Calculated properties

Task: estimate the DFT (LDA) result for HfNbMo2 (Pm).
Answer: cell volume per atom 16.6 A^3/atom

Task: estimate the DFT-PBEsol result for ZnCdTe2 (P-4m2).
Answer: cell volume per atom 30.9 A^3/atom